First-principles data

1. CrFe₂O₆Sb (P1, #1): r2SCAN+U heat of formation -1.79 eV/atom